reaction Co(iPr-dad)2* → Co(iPr-dad)* + iPr-dad* on Co/Si-terminated CoSi2(110), iPr-dad: 1,4-diisopropyl-1,4-diazabutadiene; rev-vdW-DF2; dTS(Co-N), breaking bond 2.42 Å; imaginary frequency of the transition state (magnitude, rigid slab) 42 1/cm; net adsorbate charge at the transition state from Bader analysis -1.06 e; change in forward activation energy on including zero-point energy -0.05 eV